BaSiN2 in Cmce, (001) surface, 3.8 Å film
functional: GGA-PBEsol
IP: 2.9 eV

InAl<sub>6</sub> in No. 12
functional: PET-OMAD-S (machine-learned potential)
arithmetic mean of the Voigt and Reuss shear moduli: 17.99 GPa
isotropic Young's modulus in the Voigt–Reuss–Hill (VRH) scheme: 49.62 GPa